First-principles data

amorphous GaZnO_x (Ga/Zn = 1/1), Ga atom (bonded to 4 O at 1.81 to 1.93 Å), no defects, quench #3; r2SCAN with semicore states (remark: such values missed their lab check; a learned potential made the glass); quadrupole coupling C_Q of ⁷¹Ga: -15.4 MHz
wurtzite Al0.67Sc0.33N(0001) film sandwiched between Ti-terminated TiN(111) electrodes under short-circuit conditions, 8 cation planes thick, ordered alloy with zigzag chains of the rarer cation, rock-salt TiN strained to fit the film, single domain, with Si in place of all the outermost cations at its top interface, polarized away from the top interface, planes counted from the interface that the polarization points away from; r2SCAN+rVV10 (remark: not checked against measurements; the electrode is strained by up to 5.6%; an interface reacted); mean cation Bader charge in cation plane 1: 1.61 e; mean cation Bader charge in cation plane 2: 2.20 e; mean cation Bader charge in cation plane 3: 2.22 e; mean cation Bader charge in cation plane 4: 2.23 e; mean cation Bader charge in cation plane 5: 2.23 e; mean cation Bader charge in cation plane 6: 2.22 e
gaseous SnCl4(PH3), name: tetrachloro(phosphine)tin; G0W0@ωB97X-D3(BJ)//ωB97X-D3(BJ); binding energy of occupied level 1 (counted from the highest, with levels of like energy grouped): 10.9 eV
2L WSSe (SeWS–SWSe, AbA BcB stacking), biaxial strain of -4%, stacking sequence read from the bottom up, capital letters denote anions; HSE06 on r2SCAN+rVV10 geometries (remark: not checked against measurements); valence band maximum relative to the vacuum above (at Γ): -5.285 eV; share of the valence band maximum on layer 1 from the bottom: 48 %; share of the valence band maximum on layer 2 from the bottom: 52 %; conduction band minimum relative to the vacuum above (at 0.53 of the way from Γ to K): -3.315 eV; share of the conduction band minimum on layer 1 from the bottom: 57 %; share of the conduction band minimum on layer 2 from the bottom: 43 %
bilayer of MoSiGeN4 (N-Ge-N-Mo-N-Si-N from the bottom) on WSi2N4 sliding from AbBcBbA BcCaCcB to AbBcBbA CaAbAaC stacking, stacking order: bottom → top, anions: uppercase, in-plane lattices: strained to match; optB86b-vdW (remark: not checked against measurements); lattice constant: 2.930 Å; change in the electrostatic potential step (vacuum above minus below): -222.6 mV; switchable 2D polarization (half the magnitude of the change in the vertical dipole per area): 0.986 pC/m; peak interlayer shear stress (out of AbBcBbA BcCaCcB stacking): 565 MPa
rhombohedral diantimony tritelluride [R-3m], point defect Li_{i}, using elemental reference phases for the atomic chemical potentials; HSE06 (remark: an unsure finite-size correction; a lower state may be missing; not checked against measurements); formation energy with Fermi level in mid gap: -1.08 eV; most stable charge with Fermi level in mid gap: 1 e; formation energy with Fermi level at valence band top (charge +1): -1.32 eV
HfSiO4 [I41/amd], Pd on Si's site; r2SCAN with HSE06 band edges (remark: less sure for a partly filled d or f shell; an unsure finite-size correction; the host's gap may be too narrow); transition level above valence band (-3/-4): 5.73 eV; transition level below conduction band (-3/-4): 1.51 eV
the reaction Al(EtCp)I* → AlI* + (EtCp)* on Al-terminated NiAl(100); rev-vdW-DF2 (remark: this method missed its lab check; an adsorbate's ring lies on the surface, and has nearly left its metal; the barrier may be far too high, as the path may not begin at the reactant's lowest pose); activation barrier from the adsorbed reactant: 0.56 eV
a-InGaZnO (In:Ga:Zn = 2:1:3), O atom (neighbours In at 2.15 Å (which has 6 O), In at 2.18 Å (6 O), In at 2.22 Å (6 O), In at 2.28 Å (5 O)), no defects, quench #3, broadening = 1 eV, energy calibrated to expt. ZnO peak; r2SCAN with half a core hole (remark: such values missed their lab check; a learned potential made the glass); peak energy of the O K-edge absorption (5th of 5 peaks): 544.1 eV
RuTi [Pm-3m], Zn migration by the vacancy mechanism, on Ti's site, paired with a vacancy of Ti; PBEsol on r2SCAN geometries (remark: the same calculation in r2SCAN missed its lab check; may not be converged with the cell's size; an upper bound); activation energy of diffusion at a fixed vacancy concentration: 3.06 eV
gaseous BCl3(NHMe2), name: trichloro(dimethylamine)boron; binary-encounter-Bethe (BEB) theory on G0W0 levels//ωB97X-D3(BJ) (remark: not checked against measurements); total electron-impact ionization cross section at 12 eV: 0.617 Å²; total electron-impact ionization cross section at 15 eV: 2.96 Å²; total electron-impact ionization cross section at 20 eV: 7.68 Å²; total electron-impact ionization cross section at 30 eV: 14.4 Å²; total electron-impact ionization cross section at 50 eV: 19.9 Å²; total electron-impact ionization cross section at 70 eV: 20.8 Å²
wurtzite AlN [P63mc], Ge on Al's site next to Li on Al's site, charge -1; r2SCAN; Bader charge of N (one atom 1.2 Å from the defect's centre): -2.06 e; Bader charge of N (one atom 2.1 Å from the defect's centre): -2.15 e; Bader charge of N (mean over 2 atoms 2.5 Å from the defect's centre): -2.37 e; Bader charge of Al (mean over 4 atoms 2.7 Å from the defect's centre): 2.41 e; Bader charge of N (mean over 2 atoms 3.0 Å from the defect's centre): -2.17 e; Bader charge of N (one atom 3.4 Å from the defect's centre): -2.37 e
oxygen outdiffusion at the tungsten (110) surface, adsorbate density 10.5 O nm⁻² (6/cell), subsurface-to-surface path of the weakest-bound atom between its lowest-energy sites, initial depth up to 2.15 Å, remaining adsorbates on the surface; BEEF-vdW on rescaled rev-vdW-DF2 geometries (remark: not checked against measurements; the saddle leads to a state with another adatom moved; not the effective barrier, as the route passes a lower minimum that would trap the atom); energy of the saddle point relative to the starting site (without zero-point energy): -0.01 eV
reaction Ru(PhEt)(chd)* → Ru(cyclo[C(CH2CH2)CHCHCHCHCH])(chd)* + H* on Ru(10-15) precovered with 5.9 NH per nm², 1.69 nm² cell, PhEt: ethylbenzene, chd: 1,3-cyclohexadiene; harmonic transition-state theory on r2SCAN+rVV10//rev-vdW-DF2 (remark: the same calculation in rev-vdW-DF2 missed its lab check on clean surfaces' barriers; the layer rearranges into a higher form than its reference, and a lower one may exist; the search may have missed a lower arrangement of the layer; may be too fast, as any rise to the separated fragments isn't counted); log10 of the reaction probability per collision from the gas (300 °C, if the layer doesn't block it): 0.0
Co_Zr point defect in suspended monolayer 1T-ZrSe2; dielectric-dependent range-separated hybrid r2SCAN (remark: depends on the cell's size; such values missed their lab check); transition level above valence band (0/-1): 0.50 eV; transition level below conduction band (0/-1): 1.32 eV; transition level relative to the vacuum level (0/-1): -5.99 eV
aqueous-phase reaction of OH⁻ with Si(OH)3-SiF3 (Si cluster model) that breaks the Si-Si bond, 3 added explicit waters, c(etchant) = 1 mol/L, along the associative path; r2SCAN-D4/SMD//B3LYP-D4 (remark: this method missed its lab check); Gibbs energy of the fourth transition state relative to the separated reactants (Si-O forms and 2 H transfers, 25 °C): -8.5 kJ/mol; Gibbs energy of the product complex relative to the separated reactants (25 °C): -125.0 kJ/mol
wurtzite GaN [P63mc], Cd on Ga's site next to Cd on Ga's site, charge -1, spin 1/2, about Cs symmetry, nucleus: Ga with 4 N at 1.89 to 1.95 Å, 1.89 Å from the atom with the most spin, mean of 2 alike; r2SCAN on HSE06 geometries; quadrupole coupling eQVzz/h of ⁶⁹Ga: 8.04 MHz; net spin on the atom (in its Voronoi cell): -0.005 electrons
monoclinic HfO2(-111) fluorinated to 18.3 F atoms/nm², surface Hf atom (bonded to 4 F and 4 O; 2.2 Å below the adsorbate-free surface's top heavy atom) beside intact adsorbed trisilylamine, adsorbate coverage of 0.76 per nm²; r2SCAN on r2SCAN+rVV10 geometries (remark: the surface is metastable, as it has a lower form; a bond of the surface opens); Bader charge of Hf (ground state): 2.73 e; Bader charge of Hf (with the core hole, counting its charge): 2.92 e
ScAl7N8 [Cm], point defect Nb_{Sc}, ordered alloy, chemical potentials referenced to the elemental phases; r2SCAN with HSE06 band edges (remark: not checked against measurements); formation energy with Fermi level in mid gap: 2.21 eV; most stable charge with Fermi level in mid gap: 2 e
substrate-free film with 9 layers of cations cut parallel to (010) from a theta-phase Al2O3 crystal (C2/m), bare slab, Miller indices for a 11.8 × 2.9 × 5.6 Å cell; r2SCAN+rVV10 (remark: not checked against measurements); surface stress along the cell's 5.61 Å edge (positive if tensile): -0.40 N/m; surface stress perpendicular to the cell's 5.61 Å edge (positive if tensile): 3.43 N/m
a-InGaZnO (In:Ga:Zn = 5:1:3), In atom (bonded to 6 O; 3.92 Å from the defect) at interstitial H (charge +1; as a hydroxyl; nearest metals In at 2.5 Å, Ga at 2.5 Å, Zn at 2.9 Å, In at 2.9 Å and In at 3.1 Å); r2SCAN (remark: not checked against measurements; a learned potential made the glass; includes a lasting rearrangement of the glass; without the cell's charged background, about 0.2 eV higher per unit of positive charge; with the core hole its sign may differ); initial-state In 1s binding-energy shift (relative to its element's mean in the defect-free film): -0.38 eV; initial-state In 1s binding-energy shift (relative to the same atom without the defect): 0.07 eV
the reactant complex of the gas-phase protolysis Zr(N(CH3)2)4 + CH3OH → Zr(N(CH3)2)3(CH3O) + HN(CH3)2, singlet; PW6B95-D3(BJ)//ωB97X-D3(BJ) (remark: not checked against measurements); enthalpy at 298 K relative to the separated reactants: -40.1 kJ/mol
perovskite BaZrO3 with 2 Hf for Zr in 8 formula units, one quasi-random cell, stress-free, space group Cmcm, pseudocubic axes a ≤ b ≤ c, single domain at 0 K and fixed strain; PBEsol (remark: the same calculation in r2SCAN+rVV10 missed its lab check; its symmetry isn't settled); lowest principal static permittivity: 47.9; middle principal static permittivity: 52.5; highest principal static permittivity: 56.3
Ta2AlC [P63/mmc], vacancy-mediated migration of vanadium, substitutional on the Al site, paired with V_Al; PBEsol on r2SCAN geometries (remark: the same calculation in r2SCAN missed its lab check); activation energy of diffusion at a fixed vacancy concentration: 1.17 eV